Compound, Space group, Case, Theory, Result
(112̄0) Pb₃C₂Ge surface, P3m1, 8.0-Å-thick slab, DFT-PBE, mean distance to the nearest neighbour 2.325 Å; distance between the film's outermost nuclei 6.648 Å; shortest distance between two atoms 2.232 Å
(101̄0) HfW₅N₆ surface, P3̄1m, 8.6-Å-thick slab, DFT-PBE, mean distance to the nearest neighbour 2.111 Å; distance between the film's outermost nuclei 7.045 Å; shortest distance between two atoms 2.046 Å
(101̄0) InSn surface, P6₃/mmc, 8.0-Å-thick slab, DFT-PBE, mean distance to the nearest neighbour 3.069 Å; distance between the film's outermost nuclei 5.581 Å; shortest distance between two atoms 3.007 Å
Al2SeS, R3m, "sheet, 3 layers", PBE+D3(BJ), mean distance to the nearest neighbour 2.385 Å; height between the outermost atoms 20.80 Å; mean spacing of the layers 7.990 Å